Simulation summary

Q: What does DFT (PBEsol) give for CdZn3Se4 (R3m)?
A: The electron effective mass is 0.09 m_e.

Q: What does PET-OMat-S (machine-learned potential) give for CrMoB8 (C2/m) (+3% biaxial strain in the (010) plane, other dimensions held)?
A: The energy relative to the unstrained cell is 32.14 meV/atom and the mean in-plane stress, positive in tension is 20.00 GPa.

Q: What does SevenNet-0 (machine-learned potential) give for ZrCo4Al8 (I4/mmm)?
A: The bulk modulus is 132 GPa.

Task: estimate the DFT (PBEsol) result for Rh3Si2 (P-3m1) (+2% biaxial strain in the (0001) plane, other dimensions held).
Answer: density of states within about 0.2 eV of the Fermi level 0.248 states/eV per atom, energy relative to the unstrained cell 17.43 meV/atom and mean in-plane stress, positive in tension 9.709 GPa

Task: estimate the optB88-vdW result for W2Mo2SeTe7 (Pm).
Answer: density of states within about 0.4 eV of the Fermi level 0.342 states/eV per atom

Task: estimate the MACE-MPA-0 (machine-learned potential) result for beta-Cu2HgI4 (I-42m) (+2.4% biaxial strain in the (100) plane, other dimensions held).
Answer: energy relative to the unstrained cell 4.083 meV/atom and mean in-plane stress, positive in tension 0.744 GPa

Q: What does SevenNet-l3i5 (machine-learned potential) give for KCu7O4 (C2/m)?
A: The formation energy is -0.54 eV/atom.

As measured, Al0.5In0.5N (alloy, wurtzite, P63mc) has an optical gap of 2.56 eV (film, sputtered on sapphire, degenerate n-type 10^20-10^21 cm-3, Burstein-Moss shifted).
Q: What does HSE03 give for InAlN2 (Pmn21) (at 3 GPa)?
A: The calculated band gap is 1.92 eV.

Task: estimate the PBEsol+U result for ZnAl2O4 spinel.
Answer: electron effective mass 0.35 m_e

Q: What does GFN1-xTB (tight binding) give for GaAl2As3 (P3m1)?
A: The shear modulus (Hill average) is 28.54 GPa, the Young's modulus (Hill average) is 74.44 GPa, the Poisson's ratio (Hill average) is 0.304, the Vickers hardness (empirical estimate) is 4.310 GPa, the longitudinal speed of sound in a polycrystal is 4.857 km/s and the transverse speed of sound in a polycrystal is 2.577 km/s.

Task: estimate the BLYP result for YMg2 (P6/mmm).
Answer: density of states at the Fermi level 0.847 states/eV per atom and mean Fermi velocity 4.085 10⁵ m/s

Q: What does DFT (PBE) give for Zn2SnGeN4 (Pc) (+0.75% uniaxial strain along [001])?
A: The volume is 12.9 Å³/atom.